Relaxed structures from a DFT study of Ga on As's site next to O on As's site in GaAs (F-43m)

They can include metastable forms and reference structures, such as a clean host or a free molecule. Learned potentials proposed many of the starting structures, and made any amorphous part.

A periodic cell (As126Ga129O, charge +1, net moment 2 μB), relaxed in r2SCAN:
256
Lattice="-11.3358 11.3358 11.3358 11.3358 -11.3358 11.3358 11.3358 11.3358 -11.3358" pbc="T T T"
Ga 11.34 8.504 -8.496
Ga 8.513 11.337 -8.5
As 7.094 7.074 -7.075
As 12.755 7.086 -7.081
As 9.922 9.919 -7.078
As 7.095 12.754 -7.084
Ga 5.662 5.669 -5.659
Ga 11.334 5.672 -5.666
Ga 8.5 8.509 -5.66
Ga 5.667 11.369 -5.661
As 7.071 9.926 -4.252
As 7.07 15.58 -4.26
As 7.088 4.253 -4.241
As 12.753 4.255 -4.25
As 9.917 7.084 -4.242
As 12.75 9.908 -4.237
As 9.916 12.75 -4.249
Ga 5.604 14.169 -2.893
Ga 5.688 2.836 -2.808
Ga 11.334 2.837 -2.839
Ga 16.998 2.838 -2.834
Ga 2.831 5.675 -2.83
Ga 8.504 5.667 -2.822
Ga 14.167 5.67 -2.828
Ga 5.662 8.505 -2.828
Ga 11.335 8.486 -2.811
Ga 8.493 11.337 -2.834
As 7.043 12.757 -1.455
As 1.42 1.419 -1.413
As 7.123 1.422 -1.374
As 18.43 1.426 -1.424
As 9.932 4.245 -1.401
As 4.254 4.255 -1.411
As 15.583 4.253 -1.408
As 7.086 7.086 -1.414
As 12.749 7.056 -1.381
As 4.248 9.924 -1.417
As 9.913 9.919 -1.415
As 4.241 15.583 -1.424
Ga 0.004 0.003 0.005
Ga 5.659 0.007 -0.006
Ga 11.331 0.026 0.001
Ga 2.833 2.84 0.003
Ga 14.147 2.841 -0.005
Ga 5.674 5.667 0.004
Ga 2.829 8.504 -0.008
Ga 8.504 8.499 0.004
Ga 0.004 11.34 -0.005
Ga 5.665 11.338 -0.002
Ga 11.33 11.337 0.001
Ga 2.829 14.167 0.001
Ga 8.474 14.165 -0.022
Ga 0.005 17.011 0.01
Ga 5.663 16.999 -0.005
Ga 2.834 19.834 -0.002
Ga 8.562 2.833 0.062
Ga 11.339 5.621 0.058
As 1.418 -1.419 1.417
As -1.413 1.423 1.419
As 4.25 1.418 1.422
As 15.616 1.441 1.39
As 7.097 4.246 1.429
As 1.413 4.267 1.405
As 18.412 4.253 1.422
As 4.251 7.086 1.413
As 9.925 7.081 1.428
As 1.415 9.918 1.415
As 7.085 9.919 1.415
As -1.415 12.751 1.417
As 4.248 12.751 1.418
As 9.903 12.756 1.404
As 1.418 15.586 1.42
As 7.076 15.582 1.412
As -1.413 18.425 1.425
As 4.249 18.418 1.415
As 10.026 1.425 1.539
As 12.764 4.182 1.513
Ga 14.423 -0.267 2.578
Ga 2.834 -0.003 2.837
Ga 8.46 0.027 2.81
Ga 0.003 2.845 2.832
Ga 5.663 2.84 2.836
Ga 2.831 5.673 2.828
Ga 8.522 5.655 2.839
Ga 14.18 5.681 2.831
Ga -0.004 8.504 2.831
Ga 5.673 8.498 2.831
Ga 11.341 8.506 2.839
Ga -2.833 11.334 2.832
Ga 2.833 11.332 2.832
Ga 8.499 11.338 2.832
Ga 0.001 14.168 2.834
Ga 5.662 14.169 2.835
Ga -2.826 16.997 2.832
Ga 2.834 17.003 2.836
Ga 17.011 2.843 2.861
Ga 11.482 2.759 3.115
As 15.503 4.19 4.247
As 1.414 7.087 4.25
As 4.254 9.916 4.25
As 9.919 9.924 4.249
As 7.1 -4.236 4.26
As 15.615 -1.453 4.284
As 4.251 -1.418 4.254
Ga 10.061 -1.269 4.26
As 1.415 1.417 4.25
As 7.086 1.434 4.274
As 9.931 4.249 4.299
As -1.417 4.257 4.25
As 4.245 4.256 4.252
As 7.096 7.077 4.251
As 12.752 7.086 4.255
As -1.43 9.908 4.254
As 1.415 12.748 4.251
As -4.248 12.751 4.254
As 7.083 12.754 4.25
As -1.414 15.585 4.255
As 4.253 15.59 4.253
O 12.549 1.812 4.511
Ga 11.496 0.347 5.399
Ga 8.572 -2.774 5.594
Ga 13.923 2.774 5.554
Ga 5.673 -5.661 5.669
Ga 11.327 -5.677 5.681
Ga 2.834 -2.834 5.673
Ga 14.128 -2.822 5.699
Ga 0.004 -0.003 5.677
Ga 5.671 -0.005 5.673
Ga -2.828 2.839 5.671
Ga 2.834 2.831 5.666
Ga 8.501 2.848 5.712
Ga 16.955 5.627 5.668
Ga -0.001 5.673 5.669
Ga 5.666 5.672 5.664
Ga 11.319 5.701 5.694
Ga -2.854 8.487 5.669
Ga 2.832 8.504 5.664
Ga 8.499 8.51 5.664
Ga -5.667 11.338 5.673
Ga -0.01 11.333 5.665
Ga 5.665 11.339 5.664
Ga -2.836 14.172 5.67
Ga 2.83 14.173 5.665
Ga 8.497 14.169 5.67
As 12.73 -1.281 6.985
As 15.477 1.425 6.995
As 7.086 -7.079 7.087
As 12.755 -7.088 7.093
As 4.253 -4.249 7.089
As 9.917 -4.232 7.069
As 15.579 -4.241 7.087
As 7.106 -1.42 7.067
As 4.249 1.415 7.085
As 9.972 1.447 7.064
As 1.414 4.248 7.081
As 7.07 4.265 7.098
As 12.716 4.259 7.088
As -1.425 7.084 7.088
As 4.247 7.087 7.081
As 9.905 7.11 7.1
As 15.58 7.083 7.081
As -4.251 9.919 7.091
As 1.412 9.919 7.082
As 7.083 9.926 7.081
As -7.07 12.756 7.102
As -1.42 12.753 7.087
As 4.249 12.757 7.082
Ga 11.34 -2.764 8.427
Ga 11.335 -8.502 8.508
Ga 8.506 -5.658 8.497
Ga 5.678 -2.83 8.494
Ga 2.834 -0.003 8.503
Ga 8.537 0.003 8.461
Ga 14.165 -0.007 8.495
Ga 0.001 2.83 8.5
Ga 5.667 2.828 8.504
Ga 11.315 2.858 8.53
Ga -2.846 5.666 8.498
Ga 2.839 5.658 8.492
Ga 8.5 5.674 8.509
Ga 14.171 5.662 8.492
Ga -5.669 8.499 8.5
Ga -0.006 8.508 8.502
Ga 5.677 8.494 8.489
Ga 11.34 8.512 8.508
Ga -8.501 11.34 8.503
Ga -2.834 11.339 8.509
Ga 2.833 11.336 8.49
Ga 8.509 11.334 8.497
As 9.918 -7.078 9.918
As 7.088 -4.248 9.916
As 12.743 -4.21 9.878
As 4.255 -1.417 9.915
As 9.927 -1.407 9.905
As 1.415 1.415 9.919
As 7.105 1.412 9.897
As 12.752 1.422 9.914
As -1.43 4.243 9.909
As 4.248 4.246 9.92
As 9.908 4.269 9.942
As -4.255 7.084 9.919
As 1.407 7.071 9.907
As 7.083 7.089 9.923
As 12.752 7.08 9.913
As -7.088 9.916 9.915
As -1.417 9.926 9.932
As 4.257 9.917 9.902
As 9.922 9.926 9.923
As 1.418 12.752 9.913
Ga 8.503 -8.496 11.343
Ga 5.667 -5.66 11.337
Ga 11.336 -5.641 11.313
Ga 2.833 -2.832 11.335
Ga 8.509 -2.827 11.324
Ga 5.681 -0.001 11.322
Ga 2.835 2.827 11.335
Ga 8.501 2.828 11.337
Ga -0.002 5.648 11.328
Ga 5.678 5.654 11.329
Ga -2.839 8.503 11.337
Ga 2.863 8.462 11.295
Ga 8.514 8.497 11.332
Ga 5.7 11.314 11.308
As 9.915 -4.247 12.749
As 7.09 -1.417 12.748
As 4.259 1.415 12.746
As -1.428 7.068 12.745
As 1.387 9.872 12.719
As 4.254 -4.241 12.752
As 1.417 -1.413 12.752
As 1.412 4.243 12.754
As 7.086 4.245 12.756
As 4.256 7.069 12.75
As -4.263 9.916 12.751
As 7.099 9.916 12.753
Ga 8.498 -5.663 14.171
Ga 5.671 -2.829 14.171
Ga 2.838 0.001 14.167
Ga -0.012 2.829 14.17
Ga 5.672 2.827 14.17
Ga 2.843 5.646 14.166
Ga -2.85 5.661 14.174
Ga 0.003 8.436 14.174
Ga -5.67 8.492 14.177
Ga 5.699 8.471 14.151
As 7.053 -4.277 15.59
As 4.254 -1.413 15.588
As 1.42 1.418 15.585
As -1.422 4.249 15.588
As 4.257 4.242 15.596
As 1.429 7.063 15.602
Ga 2.833 -2.829 17.001
Ga 0.002 0.003 17.003
Ga 2.836 2.829 17.015
As 1.419 -1.412 18.421
As -1.415 1.42 18.42

A periodic cell (As126Ga129O, charge +1, net moment 2 μB), relaxed in HSE06:
256
Lattice="-11.367 11.367 11.367 11.367 -11.367 11.367 11.367 11.367 -11.367" pbc="T T T"
Ga 11.371 8.527 -8.519
Ga 8.537 11.367 -8.524
As 12.789 7.105 -7.1
As 9.948 9.946 -7.098
As 7.114 12.789 -7.104
Ga 5.676 5.684 -5.674
Ga 11.365 5.687 -5.681
Ga 8.523 8.532 -5.676
Ga 5.683 11.402 -5.677
As 7.107 4.265 -4.253
As 12.788 4.266 -4.261
As 9.944 7.103 -4.254
As 7.089 9.953 -4.265
As 9.943 12.784 -4.262
As 7.089 15.623 -4.272
As 12.784 9.934 -4.249
Ga 5.619 14.208 -2.9
Ga 5.704 2.844 -2.816
Ga 11.365 2.844 -2.846
Ga 17.044 2.846 -2.842
Ga 2.838 5.691 -2.838
Ga 8.527 5.682 -2.829
Ga 14.206 5.685 -2.835
Ga 5.677 8.529 -2.836
Ga 11.366 8.508 -2.819
Ga 8.516 11.368 -2.842
As 7.062 12.791 -1.46
As 1.423 1.422 -1.417
As 7.142 1.426 -1.378
As 18.482 1.43 -1.431
As 4.265 4.267 -1.416
As 9.959 4.256 -1.404
As 15.625 4.263 -1.41
As 7.104 7.105 -1.418
As 12.784 7.074 -1.384
As 9.94 9.945 -1.419
As 4.26 9.951 -1.421
As 4.252 15.625 -1.428
Ga 0.004 0.004 0.005
Ga 5.672 0.007 -0.009
Ga 11.359 0.027 0
Ga 2.84 2.848 0.003
Ga 14.184 2.847 -0.005
Ga 5.689 5.682 0.004
Ga 2.836 8.527 -0.009
Ga 8.527 8.522 0.003
Ga 0.004 11.372 -0.005
Ga 5.68 11.369 -0.002
Ga 11.361 11.367 0
Ga 2.837 14.205 0.001
Ga 8.497 14.202 -0.023
Ga 5.678 17.046 -0.005
Ga 0.004 17.059 0.012
Ga 2.84 19.889 -0.002
Ga 8.585 2.841 0.063
Ga 11.369 5.637 0.059
As 1.421 -1.422 1.422
As -1.418 1.426 1.423
As 4.262 1.423 1.425
As 15.664 1.443 1.388
As 1.416 4.279 1.408
As 7.116 4.258 1.434
As 18.461 4.264 1.426
As 4.262 7.105 1.416
As 9.952 7.101 1.432
As 1.418 9.945 1.418
As 7.104 9.946 1.419
As -1.42 12.785 1.421
As 4.259 12.785 1.421
As 9.93 12.79 1.407
As 1.421 15.629 1.425
As 7.094 15.622 1.414
As -1.418 18.475 1.43
As 4.259 18.467 1.418
As 10.06 1.433 1.547
As 12.798 4.192 1.519
Ga 14.488 -0.293 2.564
Ga 2.841 -0.002 2.844
Ga 8.462 0.044 2.796
Ga 5.678 2.848 2.845
Ga 0.003 2.853 2.839
Ga 2.838 5.689 2.836
Ga 8.543 5.673 2.846
Ga 14.219 5.698 2.839
Ga -0.005 8.527 2.839
Ga 5.687 8.521 2.838
Ga 11.372 8.53 2.846
Ga -2.841 11.365 2.84
Ga 2.84 11.362 2.84
Ga 8.522 11.369 2.839
Ga 0.001 14.205 2.841
Ga 5.676 14.206 2.842
Ga -2.833 17.041 2.839
Ga 2.841 17.049 2.844
Ga 17.058 2.849 2.87
Ga 11.513 2.777 3.134
As 7.113 -4.254 4.266
As 15.666 -1.464 4.295
As 4.261 -1.422 4.266
Ga 10.1 -1.261 4.282
As 1.418 1.42 4.261
As 7.104 1.44 4.29
As 15.546 4.202 4.259
As -1.422 4.269 4.262
As 4.256 4.267 4.263
As 9.954 4.267 4.314
As 1.417 7.107 4.261
As 7.113 7.098 4.262
As 12.786 7.106 4.267
As -1.434 9.935 4.265
As 4.264 9.942 4.261
As 9.946 9.951 4.26
As -4.26 12.785 4.266
As 1.418 12.782 4.263
As 7.102 12.788 4.262
As -1.417 15.626 4.266
As 4.263 15.632 4.265
As -4.25 18.457 4.273
O 12.572 1.842 4.541
Ga 11.534 0.376 5.427
Ga 8.583 -2.801 5.615
Ga 13.96 2.793 5.576
Ga 5.686 -5.679 5.686
Ga 11.356 -5.698 5.698
Ga 2.841 -2.842 5.689
Ga 14.167 -2.826 5.716
Ga 0.003 -0.004 5.692
Ga 5.685 -0.007 5.69
Ga -2.835 2.847 5.686
Ga 2.842 2.838 5.681
Ga 8.524 2.86 5.731
Ga 17.003 5.644 5.683
Ga -0.001 5.688 5.684
Ga 5.68 5.688 5.68
Ga 11.349 5.722 5.713
Ga -2.861 8.51 5.684
Ga 2.839 8.526 5.679
Ga 8.521 8.535 5.679
Ga -5.683 11.369 5.688
Ga -0.01 11.363 5.68
Ga 5.679 11.369 5.68
Ga -2.844 14.211 5.685
Ga 2.836 14.211 5.681
Ga 8.52 14.206 5.686
As 12.765 -1.278 7.003
As 15.518 1.432 7.014
As 7.105 -7.1 7.107
As 12.79 -7.109 7.112
As 4.264 -4.262 7.109
As 15.621 -4.252 7.105
As 9.947 -4.246 7.09
As 7.128 -1.424 7.084
As 4.261 1.419 7.104
As 9.997 1.459 7.091
As 1.417 4.258 7.1
As 7.087 4.278 7.119
As 12.748 4.277 7.114
As -1.429 7.103 7.106
As 4.258 7.106 7.1
As 9.93 7.132 7.121
As 15.623 7.103 7.1
As -4.263 9.947 7.11
As 1.416 9.946 7.102
As 7.102 9.953 7.101
As -7.089 12.791 7.121
As -1.424 12.788 7.106
As 4.26 12.792 7.102
Ga 11.372 -2.769 8.45
Ga 11.366 -8.526 8.532
Ga 8.529 -5.674 8.521
Ga 5.695 -2.838 8.517
Ga 2.842 -0.003 8.526
Ga 8.56 0.003 8.486
Ga 14.205 -0.006 8.52
Ga 0 2.836 8.522
Ga 5.682 2.835 8.528
Ga -2.854 5.681 8.521
Ga 2.847 5.671 8.513
Ga 8.521 5.69 8.533
Ga 14.211 5.681 8.519
Ga -5.685 8.523 8.522
Ga -0.006 8.531 8.524
Ga 5.692 8.517 8.512
Ga 11.371 8.537 8.532
Ga -8.526 11.371 8.525
Ga -2.843 11.371 8.532
Ga 2.841 11.366 8.514
Ga 8.533 11.365 8.519
Ga 11.345 2.871 8.56
As 9.945 -7.098 9.946
As 7.107 -4.26 9.943
As 12.777 -4.22 9.903
As 4.267 -1.421 9.941
As 9.955 -1.41 9.932
As 1.418 1.418 9.946
As 7.124 1.416 9.924
As 12.787 1.427 9.941
As -1.434 4.252 9.934
As 4.259 4.257 9.947
As -4.267 7.103 9.945
As 1.41 7.087 9.931
As 12.786 7.101 9.941
As -7.109 9.943 9.941
As 4.268 9.943 9.93
As 1.421 12.786 9.94
As 9.933 4.284 9.973
As 7.102 7.109 9.951
As -1.42 9.953 9.958
As 9.949 9.953 9.951
Ga 11.367 -5.656 11.343
Ga 2.87 8.479 11.322
Ga 5.72 11.344 11.334
Ga 8.526 -8.519 11.374
Ga 5.682 -5.676 11.369
Ga 2.841 -2.839 11.366
Ga 8.532 -2.835 11.355
Ga 5.696 -0.001 11.353
Ga 2.842 2.834 11.366
Ga 8.523 2.835 11.368
Ga -0.002 5.659 11.355
Ga 5.692 5.668 11.36
Ga -2.848 8.527 11.364
Ga 8.538 8.52 11.363
As 1.39 9.896 12.749
As 4.265 -4.252 12.787
As 9.942 -4.259 12.783
As 1.421 -1.417 12.786
As 7.109 -1.421 12.783
As 4.271 1.418 12.781
As 1.416 4.254 12.789
As 7.105 4.256 12.791
As -1.439 7.08 12.773
As 4.268 7.087 12.785
As -4.281 9.939 12.78
As 7.119 9.942 12.787
Ga 8.521 -5.679 14.209
Ga 5.687 -2.837 14.21
Ga 2.846 0.001 14.205
Ga -0.012 2.835 14.208
Ga 5.687 2.834 14.209
Ga -2.86 5.67 14.212
Ga 2.852 5.659 14.205
Ga 0.017 8.429 14.193
Ga -5.691 8.515 14.216
Ga 5.72 8.488 14.19
As 7.073 -4.288 15.633
As 4.265 -1.417 15.631
As 1.424 1.421 15.628
As -1.426 4.258 15.63
As 4.268 4.252 15.639
As 1.435 7.077 15.651
Ga 2.84 -2.836 17.047
Ga 0.001 0.002 17.048
Ga 2.844 2.836 17.062
As 1.422 -1.416 18.471
As -1.418 1.423 18.47

A periodic cell (As126Ga129O, charge +1), relaxed in HSE06:
256
Lattice="-11.367 11.367 11.367 11.367 -11.367 11.367 11.367 11.367 -11.367" pbc="T T T"
As 12.784 9.946 -9.944
Ga 11.368 8.528 -8.514
Ga 8.536 11.368 -8.525
As 12.786 7.102 -7.099
As 9.945 9.944 -7.095
As 7.114 12.788 -7.103
Ga 5.675 5.681 -5.673
Ga 11.363 5.683 -5.678
Ga 8.521 8.527 -5.671
Ga 14.201 8.518 -5.669
Ga 11.366 11.36 -5.674
As 12.787 4.264 -4.258
As 7.086 9.952 -4.264
As 9.941 12.781 -4.264
As 7.087 15.621 -4.27
As 7.108 4.26 -4.249
As 9.942 7.095 -4.245
As 12.78 9.932 -4.245
Ga 5.616 14.204 -2.901
Ga 5.703 2.843 -2.813
Ga 17.048 2.85 -2.844
Ga 8.524 5.671 -2.818
Ga 14.204 5.684 -2.833
Ga 5.67 8.526 -2.841
Ga 11.362 8.505 -2.814
Ga 8.513 11.368 -2.842
Ga 2.848 17.054 -2.842
As 7.06 12.793 -1.459
As 1.422 1.427 -1.418
As 7.147 1.416 -1.373
As 18.489 1.434 -1.436
As 9.963 4.239 -1.388
As 4.264 4.267 -1.417
As 15.626 4.263 -1.409
As 7.102 7.104 -1.417
As 12.781 7.072 -1.38
As 9.938 9.946 -1.418
As 4.244 9.953 -1.438
As 4.255 15.626 -1.426
As 1.42 18.472 -1.421
Ga 0.002 0.008 0.004
Ga 5.677 0.006 0.002
Ga 2.84 2.849 0.001
Ga 14.191 2.842 -0.004
Ga 5.689 5.679 0.002
Ga 2.833 8.527 -0.017
Ga 8.524 8.523 0.003
Ga 14.198 8.528 0.01
Ga 5.671 11.369 -0.013
Ga 11.357 11.369 0.003
Ga 2.839 14.203 -0.001
Ga 8.497 14.207 -0.022
Ga 5.683 17.044 0
Ga 0.006 17.066 0.021
Ga 2.839 19.89 0.005
Ga 8.585 2.819 0.076
Ga 11.37 5.636 0.065
As -1.42 1.431 1.419
As 4.262 1.419 1.431
As 15.675 1.443 1.384
As 1.415 4.279 1.406
As 7.121 4.251 1.439
As 18.463 4.265 1.426
As 4.262 7.105 1.413
As 9.952 7.103 1.432
As 1.42 9.944 1.417
As 7.099 9.948 1.413
As -1.416 12.782 1.422
As 4.262 12.788 1.421
As 9.929 12.794 1.409
As 1.423 15.627 1.424
As -1.418 18.479 1.435
As 4.258 18.466 1.419
As 12.801 4.189 1.52
As 10.101 1.383 1.587
Ga 14.509 -0.316 2.53
Ga 8.304 0.197 2.72
Ga 2.833 -0.004 2.848
Ga 0 2.853 2.838
Ga 5.66 2.863 2.846
Ga 2.834 5.692 2.832
Ga 8.54 5.682 2.847
Ga 14.221 5.698 2.843
Ga -0.002 8.526 2.837
Ga 5.684 8.525 2.835
Ga 11.371 8.533 2.849
Ga -2.836 11.36 2.841
Ga 2.841 11.364 2.838
Ga 8.519 11.372 2.836
Ga 0.002 14.204 2.842
Ga 5.681 14.212 2.841
Ga -2.832 17.04 2.843
Ga 2.84 17.046 2.847
Ga 5.664 -2.873 2.878
Ga 17.061 2.849 2.87
Ga 11.52 2.799 3.154
As 7.129 -4.239 4.281
As 15.664 -1.47 4.288
As 4.25 -1.423 4.272
Ga 10.253 -1.381 4.332
As 1.413 1.42 4.261
As 7.072 1.465 4.348
As 15.547 4.202 4.261
As -1.423 4.269 4.261
As 4.248 4.274 4.269
As 9.95 4.282 4.318
As 1.417 7.107 4.261
As 7.112 7.103 4.26
As 12.789 7.109 4.269
As -1.429 9.932 4.266
As 4.265 9.945 4.26
As 9.948 9.956 4.258
As -4.253 12.778 4.267
As 1.421 12.783 4.264
As 7.103 12.793 4.261
As -1.416 15.623 4.268
As 4.267 15.636 4.267
As -4.249 18.454 4.276
O 12.553 1.87 4.558
Ga 11.463 0.441 5.429
Ga 8.537 -2.675 5.602
Ga 13.961 2.8 5.586
Ga 5.694 -5.67 5.684
Ga 11.361 -5.667 5.674
Ga 14.15 -2.845 5.686
Ga 5.649 -0.021 5.726
Ga 17.045 0.028 5.683
Ga -2.837 2.847 5.687
Ga 2.831 2.838 5.682
Ga 17.004 5.644 5.685
Ga -0.003 5.687 5.684
Ga 5.68 5.696 5.68
Ga 11.356 5.73 5.719
Ga -2.859 8.509 5.684
Ga 2.841 8.528 5.678
Ga 8.528 8.539 5.673
Ga -5.681 11.37 5.69
Ga -0.006 11.361 5.68
Ga 5.682 11.373 5.677
Ga -2.843 14.208 5.686
Ga 2.84 14.213 5.681
Ga 8.536 2.893 5.759
As 9.926 -4.205 7.044
As 12.725 -1.295 6.964
As 15.513 1.426 7.009
As 7.106 -7.095 7.104
As 12.783 -7.094 7.102
As 4.262 -4.264 7.114
As 15.614 -4.249 7.098
As 7.084 -1.416 7.13
As 4.244 1.428 7.116
As 9.987 1.489 7.126
As 1.413 4.257 7.097
As 7.078 4.291 7.129
As 12.751 4.285 7.123
As -1.429 7.102 7.107
As 4.261 7.108 7.098
As 9.933 7.137 7.122
As -4.261 9.946 7.111
As 1.419 9.945 7.102
As 7.113 9.957 7.09
As -7.089 12.793 7.123
As -1.422 12.785 7.108
As 4.263 12.794 7.101
Ga 11.359 -2.778 8.439
Ga 11.368 -8.516 8.525
Ga 8.534 -5.65 8.496
Ga 14.203 -5.675 8.522
Ga 5.67 -2.838 8.543
Ga 2.831 -0.006 8.535
Ga 8.546 0.008 8.5
Ga 14.176 -0.012 8.492
Ga -0.003 2.831 8.519
Ga 5.679 2.836 8.536
Ga -2.852 5.677 8.525
Ga 2.85 5.665 8.507
Ga 8.526 5.698 8.539
Ga -5.677 8.522 8.527
Ga 0.006 8.52 8.522
Ga 5.71 8.519 8.496
Ga 11.373 8.541 8.534
Ga -8.52 11.375 8.531
Ga -2.835 11.363 8.531
Ga 2.849 11.363 8.513
Ga 8.538 11.369 8.514
Ga 0.001 14.204 8.523
Ga 11.348 2.891 8.581
As 9.942 -7.084 9.931
As 7.106 -4.26 9.943
As 12.773 -4.221 9.897
As 9.953 -1.411 9.929
As 1.414 1.417 9.948
As 7.121 1.421 9.936
As 12.785 1.425 9.939
As -1.43 4.246 9.929
As 4.261 4.256 9.948
As 1.422 7.075 9.922
As 4.296 9.941 9.907
As 1.424 12.784 9.943
As 4.251 -1.421 9.959
As 9.933 4.296 9.986
As -4.262 7.105 9.953
As 7.106 7.111 9.95
As -7.101 9.94 9.951
As -1.411 9.946 9.955
As 9.95 9.956 9.95
Ga 11.366 -5.656 11.338
Ga 0.002 5.651 11.35
Ga 2.912 8.466 11.285
Ga 5.729 11.344 11.326
Ga 8.529 -8.51 11.365
Ga 5.685 -5.676 11.369
Ga 8.531 -2.836 11.354
Ga 5.693 -0.002 11.361
Ga 11.37 0.002 11.36
Ga 2.843 2.83 11.367
Ga 8.526 2.837 11.377
Ga 5.702 5.664 11.359
Ga -2.803 8.498 11.368
Ga 8.539 8.522 11.364
Ga 0.034 11.347 11.364
As 1.454 9.85 12.695
As 4.265 -4.254 12.788
As 9.944 -4.258 12.781
As 1.415 -1.414 12.793
As 7.11 -1.423 12.784
As 4.273 1.417 12.784
As 1.425 4.248 12.783
As -4.264 4.266 12.789
As 7.11 4.253 12.796
As -1.39 7.073 12.772
As 4.282 7.075 12.777
As -4.263 9.902 12.801
As 7.12 9.942 12.787
Ga 8.522 -5.678 14.208
Ga 5.687 -2.838 14.211
Ga 2.846 0.004 14.208
Ga -0.009 2.842 14.206
Ga 5.695 2.826 14.213
Ga 2.867 5.645 14.205
Ga -2.84 5.695 14.208
Ga 0.022 8.503 14.192
Ga 5.721 8.481 14.187
As 7.074 -4.288 15.634
As 4.266 -1.416 15.632
As 1.425 1.426 15.629
As 4.282 4.241 15.637
As -1.423 4.267 15.627
As 1.45 7.064 15.6
Ga 0.006 0.007 17.049
Ga -2.843 2.848 17.048
Ga 2.844 -2.833 17.051
Ga 2.844 2.844 17.062
As 4.26 -4.261 18.471
As 1.427 -1.413 18.475
As -1.415 1.429 18.467
